Calculated properties

r²SCAN+rVV10 predicts that BiBa4AsO (I4mm, no. 107) (remark: without LO-TO splitting) has a highest optical phonon frequency at Γ of 268 1/cm.
r²SCAN+rVV10 predicts that Sn2Bi2Te5 (P-3m1, no. 164) (remark: without LO-TO splitting) has a highest optical phonon frequency at Γ of 142 1/cm.